| compound | system | method | remark | E_seg vs. substitutional solute in bulk NiAl (E_seg < 0: segregation favored) [eV] |
|---|---|---|---|---|
| Ru substituting for Al at the Σ3 (112)[1-10] symmetric tilt grain boundary in CsCl-type NiAl | substituting for Al 3.6 Å from the boundary plane, one solute atom per 0.80 nm² | r2SCAN | not checked against measurements; a lower, rearranged form isn't counted | -0.04 |